r²SCAN gives the (110) surface of RhCo4 in I4/mmm (5.4 Å film) an average DOS within approximately ±0.2 eV of the Fermi level of 0.804 states/eV per atom, a spin polarisation near the Fermi level of -60.94 % and a maximum local spin moment of 2.156 μ_B.
r²SCAN gives La2Ni3Si2(1 0 0) surface in C2/m, monoclinic (9.5 Å film) an average DOS within approximately ±0.2 eV of the Fermi level of 0.661 states/eV per atom.
TM gives the (11-20) surface of MnNiSn in P63/mmc (8.6 Å film) an average DOS within approximately ±0.2 eV of the Fermi level of 0.662 states/eV per atom, a spin polarisation near the Fermi level of -28.04 % and a maximum local spin moment of 3.820 μ_B.
MS-B86bl predicts that a (001) film of ZrTiSn (about 8 Å thick (on the ordered crystal's own axes)) has an average DOS within approximately ±0.2 eV of the Fermi level of 0.987 states/eV per atom, a spin polarisation near the Fermi level of 5.43 % and a maximum local spin moment of 0.652 μ_B.
BLYP gives the (100) surface of WNiAl in Cmmm (8.1 Å film) an average DOS within approximately ±0.2 eV of the Fermi level of 0.878 states/eV per atom.
LDA predicts that a sheet of ZrVTe4 in P2/m, monoclinic (2 layers) (remark: doubtful) has an average DOS within approximately ±0.2 eV of the Fermi level of 0.638 states/eV per atom and a spin polarisation near the Fermi level of 64.54 %.
HSE06 predicts that the (100) surface of Au2Cu in Pnma (8.3 Å film) has an average DOS within approximately ±0.2 eV of the Fermi level of 0.221 states/eV per atom.
r²SCAN gives CoAl5 in P-3m1, trigonal an average DOS within approximately ±0.2 eV of the Fermi level of 0.395 states/eV per atom, a spin polarisation near the Fermi level of -24.74 % and a maximum local spin moment of 0.957 μ_B.